Formula & Space group & Case & Functional & Result & experiment \\
\hline
In2Sc3AlN6 & Cm & - & RPBE & directional harmonic mean hole mass ⟨1/mh*⟩⁻¹ 0.780 m0 & - \\
SnO & Pmn21 & sheet, 3 layers & DFT-LDA & computed direct gap Eg,dir 2.212 eV & bulk SnO (P4/nmm): smallest direct gap = 2.27 eV \\